According to r²SCAN, LaAlTe2 in Pm (-3.6% uniaxial strain along [001], other dimensions held) has an energy relative to the unstrained cell of 14.07 meV/atom and a uniaxial stress, positive in tension of -4.435 GPa.